Relaxed structures from a DFT study of the aqueous equilibrium [Hf(OH)6]²⁻ + C6H6O ⇌ [Hf(C6H5O)(OH)5]²⁻ + H2O; ligand, in any protonation state: phenolate

They can include metastable forms and fragments. Learned potentials proposed many of the starting structures.

A dissolved species (6 C, 10 H, 1 Hf and 6 O atoms, charge -2, singlet), relaxed in B3LYP-D4 in a continuum of water:
23
pbc="F F F"
Hf -1.671 -0.925 1.155
O 0.274 -0.062 0.941
C 0.98 0.419 -0.079
C 0.943 1.795 -0.407
C 1.685 2.294 -1.48
C 2.482 1.444 -2.258
C 2.527 0.081 -1.942
C 1.79 -0.429 -0.87
H 0.323 2.462 0.199
H 1.639 3.362 -1.712
H 3.06 1.84 -3.097
H 3.146 -0.597 -2.538
H 1.832 -1.494 -0.623
O -1.47 -1.452 -0.876
O -0.996 -2.862 1.655
O -1.557 -0.486 3.219
O -3.65 -1.585 1.105
O -2.487 1.004 0.846
H -0.608 -1.352 -1.303
H -0.882 -3.098 2.585
H -1.161 -1.132 3.819
H -4.349 -0.961 0.867
H -1.852 1.732 0.792

A dissolved species (6 C, 10 H, 1 Hf and 6 O atoms, charge -2, singlet), relaxed in B3LYP-D4 in a continuum of water:
23
pbc="F F F"
Hf 2.157 -0.195 0.17
O 0.17 -0.948 -0.04
C -1.062 -0.444 -0.042
C -1.52 0.365 -1.108
C -2.816 0.89 -1.101
C -3.69 0.626 -0.04
C -3.246 -0.177 1.019
C -1.954 -0.705 1.024
H -0.843 0.567 -1.942
H -3.146 1.513 -1.938
H -4.702 1.038 -0.039
H -3.917 -0.394 1.856
H -1.61 -1.329 1.853
O 1.246 1.703 0.226
O 2.497 0.115 -1.893
O 2.036 -0.613 2.231
O 2.849 -2.168 -0.126
O 4 0.695 0.641
H 0.322 1.793 -0.047
H 3.015 -0.535 -2.386
H 2.79 -0.414 2.801
H 2.951 -2.501 -1.027
H 4.471 1.117 -0.09

A dissolved species (6 C, 10 H, 1 Hf and 6 O atoms, charge -2, singlet), relaxed in B3LYP-D4 in a continuum of water:
23
pbc="F F F"
Hf 0.779 1.278 -1.738
O -0.519 0.981 -0.062
C -0.72 -0.017 0.795
C -1.671 -1.03 0.528
C -1.876 -2.074 1.433
C -1.144 -2.145 2.626
C -0.201 -1.147 2.901
C 0.01 -0.096 2.005
H -2.243 -0.979 -0.401
H -2.618 -2.845 1.203
H -1.307 -2.964 3.33
H 0.377 -1.184 3.829
H 0.74 0.687 2.229
O 0.752 3.308 -1.176
O 2.367 0.647 -0.492
O 2.255 1.682 -3.155
O 0.444 -0.744 -2.296
O -0.751 1.674 -3.127
H 0.184 3.583 -0.444
H 2.131 0.253 0.359
H 3.187 1.596 -2.913
H 0.95 -1.404 -1.803
H -1.125 0.939 -3.631

A dissolved species (6 C, 10 H, 1 Hf and 6 O atoms, charge -2, singlet), relaxed in B3LYP-D4 in a continuum of water:
23
pbc="F F F"
Hf 0.781 1.196 -1.762
O -0.58 0.866 -0.145
C -0.755 -0.113 0.74
C -1.618 -1.2 0.467
C -1.795 -2.223 1.401
C -1.121 -2.199 2.629
C -0.266 -1.126 2.911
C -0.083 -0.096 1.985
H -2.145 -1.223 -0.49
H -2.469 -3.052 1.166
H -1.262 -3.003 3.356
H 0.266 -1.089 3.866
H 0.578 0.745 2.213
O 0.751 3.218 -1.157
O 2.325 0.584 -0.449
O 2.306 1.615 -3.121
O 0.465 -0.805 -2.372
O -0.7 1.585 -3.215
H 0.153 3.48 -0.444
H 2.058 0.257 0.421
H 3.228 1.568 -2.837
H 0.805 -1.497 -1.789
H -0.922 2.512 -3.372

A dissolved species (6 C, 10 H, 1 Hf and 6 O atoms, charge -2, singlet), relaxed in B3LYP-D4 in a continuum of water:
23
pbc="F F F"
Hf 2.011 -0.695 0.845
O -0.011 -0.99 0.216
C -1.016 -0.242 -0.228
C -2.118 0.062 0.606
C -3.177 0.842 0.136
C -3.174 1.342 -1.173
C -2.088 1.049 -2.007
C -1.023 0.27 -1.547
H -2.123 -0.327 1.628
H -4.017 1.062 0.802
H -4.006 1.95 -1.537
H -2.068 1.432 -3.031
H -0.178 0.04 -2.202
O 3.984 -0.415 1.474
O 1.297 -0.419 2.805
O 1.781 1.382 0.498
O 2.197 -2.766 1.192
O 2.633 -0.954 -1.16
H 4.337 0.484 1.487
H 1.954 -1.036 -1.842
H 0.344 -0.453 2.962
H 1.988 1.715 -0.385
H 2.474 -3.332 0.459

A dissolved species (6 C, 10 H, 1 Hf and 6 O atoms, charge -2, singlet), relaxed in B3LYP-D4 in a continuum of water:
23
pbc="F F F"
Hf 2.277 -0.117 0.268
O 0.365 -0.858 -0.334
C -0.909 -0.485 -0.273
C -1.603 -0.437 0.959
C -2.944 -0.051 1.009
C -3.635 0.297 -0.159
C -2.958 0.254 -1.384
C -1.616 -0.13 -1.446
H -1.068 -0.71 1.872
H -3.458 -0.023 1.975
H -4.685 0.598 -0.115
H -3.481 0.523 -2.307
H -1.089 -0.162 -2.404
O 4.153 0.615 0.826
O 2.097 -1.205 2.059
O 1.333 1.536 1.195
O 3.204 -1.781 -0.638
O 2.341 0.951 -1.557
H 4.189 1.447 1.317
H 1.617 0.826 -2.185
H 1.276 -1.68 2.241
H 1.117 2.301 0.646
H 3.476 -1.709 -1.563

A dissolved species (6 C, 10 H, 1 Hf and 6 O atoms, charge -2, singlet), relaxed in B3LYP-D4 in a continuum of water:
23
pbc="F F F"
Hf 0.45 -0.406 2.14
O 0.713 0 0.069
C 0.107 0.187 -1.097
C 0.869 0.427 -2.266
C 0.248 0.624 -3.5
C -1.148 0.591 -3.614
C -1.913 0.356 -2.465
C -1.303 0.158 -1.223
H 1.959 0.453 -2.182
H 0.863 0.807 -4.386
H -1.631 0.746 -4.582
H -3.005 0.328 -2.533
H -1.909 -0.021 -0.333
O -0.982 -1.863 1.647
O 1.929 1.076 2.455
O -1.067 1.055 2.301
O 0.169 -0.796 4.18
O 1.962 -1.888 2.05
H -1.24 -1.981 0.723
H 2.155 1.292 3.37
H -0.809 1.97 2.471
H 0.706 -1.504 4.562
H 2.874 -1.613 2.214

A dissolved species (6 C, 10 H, 1 Hf and 6 O atoms, charge -2, singlet), relaxed in B3LYP-D4 in a continuum of water:
23
pbc="F F F"
Hf -2.094 -0.357 0.027
O -0.354 0.85 0.183
C 0.968 0.7 0.173
C 1.744 1.202 -0.897
C 3.132 1.048 -0.908
C 3.788 0.393 0.142
C 3.03 -0.106 1.209
C 1.641 0.042 1.229
H 1.234 1.713 -1.719
H 3.709 1.444 -1.749
H 4.875 0.275 0.13
H 3.526 -0.619 2.038
H 1.052 -0.349 2.063
O -3.291 1.383 0.111
O -0.898 -2.095 -0.037
O -3.786 -1.587 -0.167
O -1.932 -0.155 -2.077
O -2.159 -0.484 2.128
H -2.886 -0.965 2.545
H -3.505 1.83 -0.718
H -4.644 -1.143 -0.184
H -0.576 -2.398 -0.896
H -2.573 -0.624 -2.627

A dissolved species with 12 outer waters (6 C, 34 H, 1 Hf and 18 O atoms, charge -2, singlet), relaxed in B3LYP-D4 in a continuum of water:
59
pbc="F F F"
Hf 0.492 0.27 0.006
O -1.398 -0.381 -0.652
C -2.674 0.032 -0.633
C -3.4 0.143 -1.837
C -4.734 0.557 -1.823
C -5.371 0.872 -0.616
C -4.653 0.766 0.581
C -3.318 0.351 0.58
H -2.9 -0.1 -2.778
H -5.281 0.636 -2.766
H -6.414 1.196 -0.609
H -5.136 1.009 1.532
H -2.762 0.268 1.514
O -0.419 2.173 0.251
O 1.081 0.678 -1.977
O -0.01 -0.51 1.922
O 1.502 -1.595 -0.257
O 2.179 1.213 0.811
H -1.252 2.336 -0.214
H 0.761 0.088 -2.69
H 0.769 -0.593 2.501
H 1.992 -1.649 -1.09
H 2.222 2.181 0.738
O 3.396 -2.23 1.499
H 3.471 -3.19 1.593
H 2.649 -2.067 0.85
O 3.708 -0.189 -2.378
H 4.109 -0.14 -1.482
H 2.789 0.141 -2.234
O 2.177 3.01 -2.64
H 1.755 2.124 -2.435
H 3.117 2.81 -2.756
O 1.515 4.045 -0.099
H 0.739 3.442 0.033
H 1.838 3.79 -0.991
O -1.575 -2.68 1.935
H -0.992 -1.867 1.946
H -2.405 -2.377 1.539
O 2.643 -0.12 3.195
H 2.979 -0.939 2.775
H 2.523 0.483 2.423
O 0.088 -3.882 0.009
H 0.668 -3.078 -0.078
H -0.565 -3.598 0.689
O 0.295 -1.271 -3.941
H -0.205 -1.876 -3.337
H 1.118 -1.74 -4.141
O -0.885 3.138 2.76
H -0.699 2.808 1.844
H -1.149 2.324 3.241
O -1.251 -2.663 -2.15
H -0.795 -3.261 -1.517
H -1.34 -1.83 -1.623
O 4.589 0.073 0.284
H 3.737 0.547 0.483
H 4.445 -0.806 0.685
O -1.58 0.605 3.797
H -1.019 0.175 3.092
H -1.168 0.347 4.634

A dissolved species with 12 outer waters (6 C, 34 H, 1 Hf and 18 O atoms, charge -2, singlet), relaxed in B3LYP-D4 in a continuum of water:
59
pbc="F F F"
Hf 0.48 0.451 0.167
O -1.399 -0.498 -0.197
C -2.673 -0.076 -0.203
C -3.269 0.387 -1.394
C -4.599 0.819 -1.399
C -5.359 0.8 -0.224
C -4.772 0.338 0.961
C -3.445 -0.097 0.977
H -2.674 0.401 -2.31
H -5.043 1.175 -2.333
H -6.398 1.139 -0.232
H -5.355 0.315 1.886
H -2.987 -0.461 1.899
O -0.524 2.242 -0.313
O 1.069 0.319 -1.879
O 0.062 0.421 2.206
O 1.354 -1.481 0.353
O 2.181 1.583 0.614
H -1.393 2.2 -0.735
H 1.406 -0.537 -2.19
H 0.694 0.668 2.907
H 1.616 -1.898 -0.488
H 2.644 1.985 -0.135
O 1.498 2.747 -5.122
H 1.969 2.656 -4.251
H 2.037 2.248 -5.753
O 0.9 4.253 -1.277
H 0.338 4.736 -1.9
H 0.316 3.519 -0.913
O 2.543 2.455 -2.622
H 2.057 1.623 -2.362
H 2.029 3.164 -2.168
O -0.56 1.171 -3.89
H -0.009 0.846 -3.13
H 0.07 1.701 -4.418
O 1.423 -1.964 4.604
H 1.405 -2.567 5.361
H 0.514 -2.002 4.195
O 3.093 -2.073 2.319
H 2.443 -1.883 1.587
H 2.547 -2.116 3.133
O -0.235 -3.491 1.156
H 0.373 -2.748 0.878
H -0.838 -3.574 0.398
O -0.924 -1.821 3.283
H -0.627 -0.963 2.862
H -0.817 -2.481 2.561
O 1.947 0.804 4.438
H 2.7 0.801 3.801
H 1.794 -0.146 4.628
O -1.182 -2.791 -1.588
H -1.273 -1.92 -1.113
H -1.865 -2.782 -2.274
O 1.453 -2.592 -2.348
H 0.499 -2.764 -2.155
H 1.862 -3.464 -2.448
O 3.886 0.604 2.451
H 3.719 -0.367 2.396
H 3.295 0.985 1.743
